First-principles data

1. monoclinic Y2MgPtO6 (yttrium magnesium platinum oxide) [P2_1/c, no. 14], non-spin-polarized: r²SCAN+rVV10 volume 11.4 Å³ per atom
2. MoO3 [P63]: HSE06 net magnetic moment 0.00 μB per atom
3. Ba2GdCu3O7 [Pmmm]: r2SCAN density 7.04 g/cm³, energy above competing phases 1 meV/atom, cohesive energy 5.08 eV/atom, states at Fermi level 0.20 per eV per atom
4. orthorhombic BiCrS3 (bismuth chromium sulfide) [Cmcm, no. 63]: PBE formation energy -0.51 eV per atom
5. NiCrO3 [R-3]: r²SCAN+rVV10 largest atomic moment 1.66 μB, magnetisation 0.00 T, size of the spin polarisation at Fermi level 100 %
6. orthorhombic SrCa(BH4)3F [C222_1, no. 20]: r2SCAN net magnetic moment 0.00 μB per atom
7. HfBe4C3 [P-3m1]: r²SCAN+rVV10 bulk modulus 201 GPa
8. tetragonal HoTa4C5 (holmium tantalum carbide) [I4/m, no. 87]: PBE formation energy -0.54 eV per atom
9. triclinic Ca2TiReO6 (calcium titanium rhenium oxide) [P-1, no. 2]: r2SCAN formation energy -2.80 eV per atom
10. tetragonal Cu2GaAlSe4 (copper gallium aluminum selenide) [I-4, no. 82]: DD-r²SCANH with spin-orbit coupling excess of the least direct gap over the band gap by DD-r2SCANH 0.00 eV
11. Rb2ThSi3O9 [P63/m]: r2SCAN net magnetic moment 0.00 μB per atom
12. trigonal Ag4Fe2Cr2O11 (silver iron chromium oxide) [P321, no. 150]: r²SCAN+rVV10 largest atomic moment 3.46 μB, magnetisation 0.00 T, lead of parallel spins over the best other order -414 meV per magnetic atom
13. trigonal CeScS2 (cerium scandium sulfide) [P-3m1, no. 164]: PBE shear modulus 53 GPa, Young's modulus 130 GPa
14. LaNiAs [P-6m2]: PBE density 7.26 g/cm³, energy above competing phases 12 meV/atom, cohesive energy 5.05 eV/atom, states at Fermi level 0.48 per eV per atom
15. Pt2SnS6 [P-31m]: r²SCAN+rVV10 density 6.15 g/cm³, cohesive energy 4.29 eV/atom
16. tetragonal Ba4Sr3V2O11 (barium strontium vanadium oxide) [I4/mmm, no. 139]: r²SCAN+U+rVV10 (remark: the magnetic order is undecided) net magnetic moment 0.10 μB per atom